DFT results

Task: estimate the PBE result for AlPb (space group P4/mmm) (remark: doubtful: the cell and its end members may not have kept one structure).
Answer: alloy formation energy referenced to the Fm-3m phases of lead and aluminum 290.5 meV per atom

Q: What does PBEsol give for AlPb3 (space group Pm-3m) (remark: doubtful: the cell and its end members may not have kept one structure)?
A: The alloy formation energy referenced to the Fm-3m phases of lead and aluminum is 176.6 meV per atom.